Within r²SCAN, Al3 Ni4 Sc2 (No. 64) is found to have a density of states at the Fermi energy of 0.55 per eV per atom. B5 Ca2 Os3 (No. 5) was studied in r²SCAN, where its L* equals 68, its redness (a*) equals -1, its CIELAB b* (+ yellow, − blue) equals -1 and its chroma C* equals 1. Within r²SCAN, B2 Ba1 Ca1 Pd8 (No. 191) is found to have a position of the reflectivity dip of 650 nm and a reflectivity at the dip wavelength of 49 %. Within r2SCAN+rVV10 shifted to the HSE06 gap, C15H12N6O3Zn (P-1) is found to have a n(589 nm) at 37° from the a axis of 1.49, a n(589 nm) nearly ⊥ ab of 1.93 and a refractive index for 589 nm light polarised at an angle of 41° to the b-axis of 1.96. Within r2SCAN+rVV10, Br6 Cs2 Se1 (No. 225) is found to have a n(Cs 5p) per atom summed over filled states of 6.0, a mean energy of the filled cesium 5p states measured from the valence band edge of -6.37 eV, a n(Se 4p) per atom summed over filled states of 3.2, a n(Br 4p) per atom summed over filled states of 5.4 and a mean energy of the filled bromine 4p states measured from the valence band edge of -1.16 eV. Ba2 Bi2 In1 (No. 127) was studied in r2SCAN+rVV10, where its In NQCC (absolute value) equals 186 MHz, its frequency of the uppermost In NQR line equals 31.0 MHz, its principal EFG component V<sub>zz</sub> at the Bi site equals 73.7 ×10²¹ V/m², its (V<sub>xx</sub> − V<sub>yy</sub>)/V<sub>zz</sub> at the Bi site equals 0.95, its Bi NQCC (absolute value) equals 752 MHz and its frequency of the uppermost Bi NQR line equals 116 MHz. Within r²SCAN, CaCu3Cr2Sb2O12 (Pn-3) is found to have a mean combined spin moment of each Cu atom and the polarization it induces of 0.92 Bohr magnetons and a mean combined spin moment of each Cr atom and the polarization it induces of 2.88 Bohr magnetons. Mo2Ni3Pt3 (Immm) was studied in r²SCAN, where its site-resolved magnetic moment (Mo) equals 0.03 Bohr magnetons. Ba2 Bi1 Ir1 N1 (No. 123) was studied in r2SCAN+rVV10, where its density of states at the Fermi energy equals 0.32 per eV per atom. Fr1 Nb3 O8 (No. 63) was studied in r²SCAN, where its principal EFG component V<sub>zz</sub> at the Fr site equals -9.73 ×10²¹ V/m² and its (V<sub>xx</sub> − V<sub>yy</sub>)/V<sub>zz</sub> at the Fr site equals 0.50. Within r2SCAN+rVV10, As1 Ba1 Li1 (No. 187) is found to have a m<sub>e</sub>* in the ab plane of 0.56 m0 and a m<sub>e</sub>* along c of 0.098 m0. Ce1 K1 Pd1 Se3 (No. 11) was studied in r2SCAN+rVV10, where its mean net atomic charge of K from Bader analysis equals 0.82 e, its mean net atomic charge of Ce from Bader analysis equals 1.82 e, its mean net atomic charge of Pd from Bader analysis equals 0.02 e and its mean net atomic charge of Se from Bader analysis equals -0.88 e. La4InSi3 (Pmm2) was studied in r²SCAN, where its Si–Si nearest-neighbor distance equals 2.55 Å, its NN In–Si separation equals 2.69 Å, its NN La–Si separation equals 3.20 Å and its NN La–In separation equals 3.25 Å. pyrite CuS<sub>2</sub> was studied in r2SCAN+rVV10, where its S–S nearest-neighbor distance equals 2.02 Å and its NN Cu–S separation equals 2.44 Å. In1 Ni2 O6 Sb1 (No. 146) was studied in r2SCAN+U, where its m<sub>e</sub>* equals 0.31 m0. Within r²SCAN, Cu1 Fe1 K1 Se2 (No. 119) is found to have a ΔE<sub>hull</sub> of 54 meV per atom, a crystal binding energy relative to isolated atoms of 3.58 eV atom⁻¹ and a density of 4.72 g cm⁻³.